Computed values

compound  symmetry  theory  result
CaRh2B2  Fddd  DFT-r2SCAN  electrons per atom (filled shells, Rh 4d) 8.2; band centre from the Fermi level (filled shells, Rh 4d) -3.68 eV; electrons per atom (filled shells, B 2p) 2.5; band centre from the Fermi level (filled shells, B 2p) -3.84 eV
AuZnGa₂  No. 11  DFT-r2SCAN  electrons per atom (filled shells, Ga 4p) 2.4; band centre from the Fermi level (filled shells, Ga 4p) -4.05 eV
CsBaSiO₃(OH)  No. 4  DFT-r2SCAN  electrons per atom (filled shells, Si 3p) 0.9; band centre from the valence band top (filled shells, Si 3p) -3.35 eV; electrons per atom (filled shells, O 2p) 5.3; band centre from the valence band top (filled shells, O 2p) -1.88 eV
Y₃SbSe  No. 62  r2SCAN+rVV10  electrons per atom (filled shells, Se 4p) 4.5; band centre from the Fermi level (filled shells, Se 4p) -5.02 eV
Ca2LaMg  P4mm  DFT-r2SCAN  electrons per atom (filled shells, La 5d) 2.8; band centre from the Fermi level (filled shells, La 5d) -0.92 eV; electrons per atom (filled shells, La 4f) 0.1; band centre from the Fermi level (filled shells, La 4f) -0.56 eV
Lu₃Ir  No. 62  DFT-r2SCAN  electrons per atom (filled shells, Lu 5d) 2.1; band centre from the Fermi level (filled shells, Lu 5d) -2.12 eV; electrons per atom (filled shells, Lu 4f) 14; band centre from the Fermi level (filled shells, Lu 4f) -5.03 eV; electrons per atom (filled shells, Ir 5d) 8.1; band centre from the Fermi level (filled shells, Ir 5d) -3.04 eV
Ca₂HfO₄  No. 55  DFT-r2SCAN  electrons per atom (filled shells, Hf 5d) 1.7; band centre from the valence band top (filled shells, Hf 5d) -2.73 eV; electrons per atom (filled shells, O 2p) 5.2; band centre from the valence band top (filled shells, O 2p) -1.67 eV
AgNbO₃  No. 148  DFT-r2SCAN  electrons per atom (filled shells, Ag 4d) 9.9; band centre from the valence band top (filled shells, Ag 4d) -1.31 eV; electrons per atom (filled shells, Nb 4d) 2.5; band centre from the valence band top (filled shells, Nb 4d) -4.50 eV; electrons per atom (filled shells, O 2p) 4.9; band centre from the valence band top (filled shells, O 2p) -3.33 eV